First-principles data

PdTlPS4 in I4/mcm; derived from perturbation theory for the dielectric response (r2SCAN); highest principal index of refraction 2.70; average transverse effective charge of palladium 0.17 e
ordered LiI0.5Br0.5 in I-42d; HSE06; calculated minimum direct energy gap 5.45 eV